First-principles data

At the DD-PBE0 on HSE06 geometries level, the complex formed by a N-site vacancy and S replacing N in gallium(III) nitride (charge +1, spin 1/2, about C1 symmetry, nucleus: Ga with 3 N at 1.93 to 1.98 Å, 3.09 Å from the atom with the most spin) (remark: the isotropic part lacks core polarization) shows an isotropic ⁶⁹Ga hyperfine coupling a of 730 MHz and an axial ⁶⁹Ga hyperfine coupling b (A∥ = a + 2b) of 34.8 MHz.